[MACE-MPA-0 (machine-learned potential)] ordered Ta0.5Nb0.5N (Imm2): K_0 = 407 GPa
[DFT-PBEsol] ordered Hf0.5Zr0.5N (P-6m2): K_0 = 275 GPa
[MACE-MPA-0 (machine-learned potential)] RuCoSi2 (P21): K_0 = 218 GPa
[DFT-PBEsol] YSc2InN4 (I4/mmm): K_0 = 189 GPa